Formula	Symmetry	Method	Shortest distance from Co to another atom [Å]
CdCoO3	C2/c, no. 15	PBE	1.790
CoFe	P21/m	PBEsol	2.402
CoFeLi2O4	C2/m, no. 12	PBEsol	1.921
monoclinic CoGe	-	PBEsol	2.348